* Cu6ZnAl3 in P21/m: r²SCAN formation energy -0.2 eV/atom